compound & symmetry & system & functional & result \\
\hline
wurtzite AlN & P63mc & Hf on Al's site next to Zn on Al's site, charge -1, spin 1/2, about Cs symmetry & PBEsol on HSE06 geometries & total spin-up minus spin-down population of the Al atoms 0.38 electrons; total spin-up minus spin-down population of the Hf atoms 0.26 electrons; total spin-up minus spin-down population of the N atoms 0.35 electrons; total spin-up minus spin-down population of the Zn atoms 0.00 electrons \\
sapphire (Al2O3) & - & Mg-Zr pair (Mg_Al–Zr_Al), spin-1/2 center with charge +1 and roughly C1 symmetry & DD-PBE0 on HSE06 geometries & total spin-up minus spin-down population of the Al atoms -0.02 electrons; total spin-up minus spin-down population of the Mg atoms 0.01 electrons; total spin-up minus spin-down population of the O atoms 1.02 electrons; total spin-up minus spin-down population of the Zr atoms 0.00 electrons \\